DFT results

Crystal	Symmetry	Case	Theory	Remark	Energy of the pair relative to the two isolated defects [eV]
Y4IrSi7	Cmmm	pair in the close arrangement	r²SCAN+rVV10	doubtful: it includes the strain energy of another functional's geometry	3.062
Sr2NiPt5Ga8	Imma	two solute atoms far from each other	HSE06	doubtful: it includes the strain energy of another functional's geometry	-0.032
Sc2Mo2Cr7Co	Pm	two solute atoms far from each other	HSE06	doubtful: it includes the strain energy of another functional's geometry	-0.153
Li2H2Zn2C2SeO7	Cm	pair in the close arrangement	r²SCAN+D4	-	0.059
Hf2Zr4Nb2CN7	C2/m	middle dopant pair	HISS	doubtful: it includes the strain energy of another functional's geometry	0.113
CdIn7P4As3Sb	P1	pair in the close arrangement	PBEsol	doubtful: the cells may differ in a second way, such as a distortion that only some of them made, so their differences needn't come from the stated change	0.302
W9Tl2Si16	P1	pair in the close arrangement	HSE06	doubtful: it includes the strain energy of another functional's geometry	-0.432
Cd9Se3Te5S	P31m	pair in the close arrangement	PET-OMAD-S (machine-learned potential)	-	0.098
NaSc7C6	P1	middle pair	LDA	doubtful: it includes the strain energy of another functional's geometry	0.275
Ni6V6O19Cl2	P1	far pair	PET-OMat-S (machine-learned potential)	doubtful: the cells may differ in a second way, such as a distortion that only some of them made, so their differences needn't come from the stated change	0.352
Sc6Te5BrS6	Imm2	middle pair	PBEsol	doubtful	0.015
Ca4Y7PbO16	C2/m	two solute atoms far from each other	r²SCAN+rVV10	-	-0.733
Sr4Mg2In6Al7Cd	P-42m	two solute atoms far from each other	HSE06	doubtful: it includes the strain energy of another functional's geometry	0.142
Ti7PtC5	Cm	pair in the close arrangement	r²SCAN+SOC	doubtful: it includes the strain energy of another functional's geometry	0.865
Zn4Ge4SiAs7	C2	two solute atoms far from each other	r²SCAN+D3(BJ)-ATM+SOC	doubtful: it includes the strain energy of another functional's geometry	-0.002
YHf5In8	P4/mbm	far pair	MS-PBEl	doubtful: it includes the strain energy of another functional's geometry	0.033